Computed values

Cs2GaSbBr6 [#225] | rev-vdW-DF2 | crystal density 4.22 g/cc | energy relative to competing phases 53 meV per atom
Zr6Fe14Co8Zn [#216] | r2SCAN meta-GGA | crystal density 7.75 g/cc | energy relative to competing phases 81 meV per atom | cohesive energy Ec 4.93 eV/atom | density of states at the Fermi level 0.93 per eV per atom
Hf2Ir2SnTe [#122] | GGA-PBE | crystal density 12.79 g/cc | energy relative to competing phases -42 meV per atom | cohesive energy Ec 6.31 eV/atom
Sc2BrCl2 [#12] | r2SCAN+rVV10 | crystal density 3.43 g/cc | energy relative to competing phases 21 meV per atom | cohesive energy Ec 4.42 eV/atom